the gas-phase reaction NbI5 → NbI4 + I | PBE0-D3(BJ) | r(Nb-I), leaving ligand, reactant geometry: 2.694 Å | total Wiberg-Mayer bond index to the leaving ligand: 1.02 | compliance-based force constant of the bond that breaks: 126 N/m | QTAIM charge of the leaving ligand in the reactant: -0.38 e | electronic bond dissociation energy without fragment relaxation: 228 kJ mol⁻¹